First-principles data

formula & system & functional & remark & net growth per cycle (GPC) of Pt at 300 °C [atoms/nm²] & net growth per cycle (GPC) of Si at 300 °C [atoms/nm²] \\
\hline
thermal ALD of PtSi on Si-terminated PtSi(011) (axes b < a < c) from Pt(acac)2, then SiCl4, then H2 & doses: 10 Pa for 2 s then 100 Pa for 10 s then 100 Pa for 10 s, with 5 s purges, acac: acetylacetonate & a mean-field microkinetic model on r²SCAN+rVV10//rev-vdW-DF2 (worse than guessing on published processes) & this model missed its lab check; the model has no sink for the precursor's carbon, so any that stays limits growth; saturation is unsure, as dense layers rebuild the surface; no growth of PtSi, with solid SiO2 favoured; that may be false, as this functional puts deposition too far uphill; not yet steady & 0.019 & 0.00 \\